When Pb$_2$TiMnO$_6$ (P4/mmm) is calculated with PET-OMat-S (machine-learned potential) (remark: without LO-TO splitting), the maximum zone-center phonon frequency (no LO-TO splitting) is 625 cm⁻¹. When InAuTe (P6$_3$/mmc) is calculated with optB88-vdW (remark: without LO-TO splitting), the maximum zone-center phonon frequency (no LO-TO splitting) is 124 cm⁻¹. When TiRuIrAl (P4mm) (+3% uniaxial strain along [001], other dimensions held) is calculated with PET-MAD-S 1.6 (machine-learned potential) (remark: without LO-TO splitting), the maximum zone-center phonon frequency (no LO-TO splitting) is 394 cm⁻¹. When TiGe (F-43m) (on the lattice of SnGe) is calculated with LDA (remark: without LO-TO splitting), the maximum zone-center phonon frequency (no LO-TO splitting) is 195 cm⁻¹. We ran PBE on ordered InGa$_{0.5}$Al$_{0.5}$O$_3$ (P$\bar{6}$m2) (remark: without LO-TO splitting) and found that its maximum zone-center phonon frequency (no LO-TO splitting) is 695 cm⁻¹. We ran PBE on PtNiSi (F-43m) (at 15 GPa) (remark: without LO-TO splitting) and found that its maximum zone-center phonon frequency (no LO-TO splitting) is 306 cm⁻¹. We ran SevenNet-0 (machine-learned potential) on Pb2SnTiO6 (Amm2) (remark: without LO-TO splitting) and found that its maximum zone-center phonon frequency (no LO-TO splitting) is 799 cm⁻¹. When ReSSe (P$\bar{6}$m2) is calculated with PBE+D3(BJ) (remark: without LO-TO splitting), the maximum zone-center phonon frequency (no LO-TO splitting) is 342 cm⁻¹. We ran PBE on ScBiAl$_2$O$_6$ (R3) (remark: without LO-TO splitting) and found that its maximum zone-center phonon frequency (no LO-TO splitting) is 693 cm⁻¹. We ran PET-MAD-S 1.6 (machine-learned potential) on ordered Ge$_{0.5}$Si$_{0.5}$O$_2$ (Cmmm) (remark: without LO-TO splitting) and found that its maximum zone-center phonon frequency (no LO-TO splitting) is 888 cm⁻¹. We ran PET-MAD-S 1.6 (machine-learned potential) on SrPd$_2$AsSb (I4mm) (remark: without LO-TO splitting) and found that its maximum zone-center phonon frequency (no LO-TO splitting) is 177 cm⁻¹. We ran LDA on MgCd$_2$SSe$_2$ (Imm2) (biaxial ε$_∥$ = -1.2%, (001) plane) (remark: doubtful; without LO-TO splitting) and found that its maximum zone-center phonon frequency (no LO-TO splitting) is 357 cm⁻¹. When SiPSe3 (P21/c) is calculated with PET-OMAD-S (machine-learned potential) (remark: without LO-TO splitting), the maximum zone-center phonon frequency (no LO-TO splitting) is 463 cm⁻¹. When In$_7$P$_5$As$_2$ (Imm2) (Imm2 site ordering, fraction of unlike pairs = 29%) is calculated with GFN1-xTB (tight binding) (remark: without LO-TO splitting), the maximum zone-center phonon frequency (no LO-TO splitting) is 350 cm⁻¹. We ran BLYP on LiIn2Sn (Fm-3m) (remark: without LO-TO splitting) and found that its maximum zone-center phonon frequency (no LO-TO splitting) is 74 cm⁻¹. We ran PBE on SiSn (P63mc) (+0.5% biaxial strain in the (0001) plane) (remark: without LO-TO splitting) and found that its maximum zone-center phonon frequency (no LO-TO splitting) is 333 cm⁻¹.